Computed values

B diffusion along the Σ3(111)[11̄0] symmetric tilt GB in fcc Rh by RPBE (remark: the same calculation in r2SCAN missed its lab check) -> segregation energy from its most stable site in bulk Rh (negative if bound) 0.00 eV
N_O defect near the interface between amorphous HfO₂ and the amorphous In₃GaZn₂O₈ beneath it, 2.6 Å deep in the a-In₃GaZn₂O₈ layer measured from interface 1, bonded to 3 In and 1 Zn by hybrid DFT (HSE06) (remark: one site in one model; its depth differs with its charge) -> net spin moment (charge state +3) 0.00 μB, length of the N atom's shortest bond, to O (charge state +3) 1.416 Å, intrinsic atomic orbital (IAO) charge of the N atom (charge state +3) -0.18 e
amorphous In-Zn oxide (In:Zn = 1:2), O atom (neighbours Zn at 1.94 Å (which has 3 O), Zn at 2.03 Å (4 O), In at 2.19 Å (6 O), In at 2.28 Å (6 O); 2.77 Å from the defect) at an O vacancy holding one H (charge -1; as H on metal; the missing O was bonded to 4 Zn; nearest metals Zn at 1.8 Å, Zn at 1.8 Å, Zn at 2.0 Å, Zn at 2.1 Å and Zn at 2.9 Å) by LAK ΔSCF on r²SCAN geometries (remark: not checked against measurements; a learned potential made the glass; it may ionize in a larger cell; metals trap two of the electrons, and in HSE06 such forms are almost never as stable as charge +1; without the cell's charged background, about 0.2 eV higher per unit of positive charge) -> core-level O 1s binding-energy shift (relative to its element's mean in the defect-free film) 0.22 eV
pristine (1̄11) facet of m-ZrO₂, C atom (bonded to H and 2 C; one of 4 alike) of intact adsorbed MgCp2, surface concentration Γ = 0.75 nm⁻² by HSE06 ΔSCF on r²SCAN+rVV10 geometries (remark: its lab check passed, but had no case like this; partly dissociated, with a bond stretched by over 18%) -> core-level C 1s binding energy (from the vacuum level of the adsorbate-free surface, calibrated to one measured line) 289.12 eV
anatase TiO₂(001) ALD starting surface with 4.7 terminal hydroxyls (OH) per nm², reaction O-H* + TiCp(OMe)3 → O-Ti(C5H5)(OMe)2* + MeOH (first ligand exchange), cell cross-section 1.28 nm² parallel to the surface by HSE06-D3(BJ)//r²SCAN+rVV10 (remark: not checked against measurements) -> adsorption energy before reaction (negative if bound) -1.32 eV, reaction energy (from the separated reactants to the separated products) -0.75 eV, reaction energy (from the separated reactants to the separated products, at the best site found) -1.06 eV, reaction energy (from the separated reactants to the adsorbed products, before desorption) -1.06 eV, desorption energy of the gaseous product 0.30 eV
Rh atom dissolved interstitially in amorphous Zr₂Al₂O₇, charge 0 e, most stable site in each amorphous cell, cell-averaged by DFT (r2SCAN) (remark: not checked against measurements; a learned potential made the glass) -> solution energy (against bulk Rh) 2.97 eV, solution energy (against a free Rh atom) -2.44 eV
carbon (Fd3̄m, no. 227), substitutional Ca dopant, neutral point defects, number density 1·10²⁰ cm⁻³ by HSE06 (partly with r²SCAN force constants) + T-matrix and Boltzmann transport (remark: the same calculation in r2SCAN missed its lab check; rough, as its electronic state depends on the k-points) -> reduction of the lattice thermal conductivity at 300 K 79 %, added thermal resistivity at 300 K 1.4 m K/kW
α-cristobalite SiO2(101) with 4.9 single silanols per nm², O atom (in C4H12NO3Si; bonded to H and O; accepting an H bond from O, donating an H bond to O) of the adsorbed product of the step O-SiH2(NHtBu)* + O3 → O-SiH(NHtBu)(OOOH)* (earlier: SiH2(NHtBu)2 binds at O-H and loses NHtBu as tBuNH2), coverage 0.61 per nm² by r²SCAN ΔSCF on r²SCAN+rVV10 geometries (remark: its lab check passed, but had no case like this; the product may have lower forms) -> initial-state part of the O 1s shift (relative to the substrate's own line) 1.74 eV